Platinum hopping between interstitial positions in carbon (space group Fd-3m, No. 227) (diamond-cubic, q = 0) was studied in hybrid DFT (HSE06), where its migration barrier in all three dimensions equals 4.70 eV.
Within DFT (r2SCAN), the potassium hexafluoroarsenate(10-11) surface (space group R-3m, No. 166) (half a layer of K termination above 2 F) is found to have a surface energy of 0.25 J/m².
Within r2SCAN+rVV10 with HSE06 band edges, V_Se in Sb2TeSe2 (space group R-3m, No. 166) (at the defect's most favorable μ limit) (remark: further charges may be stable) is found to have a formation energy (charge +2, Fermi level at VBM) of 0.12 eV and a formation energy (charge 0, Fermi level at VBM) of 0.97 eV.
Within DFT (r2SCAN), the (V_Al + Mg_Al) complex in theta-aluminum oxide (remark: Mg_Al–v_Al can rearrange into a lower defect) is found to have a binding energy Eb for Mg_Al (q = -1) + V_Al (q = 0) → (Mg_Al-V_Al) (q = -1) (energy cost of separating the pair) of -0.05 eV and a binding energy Eb for Mg_Al (q = -1) + V_Al (q = -1) → (Mg_Al-V_Al) (q = -2) (energy cost of separating the pair) of -0.28 eV.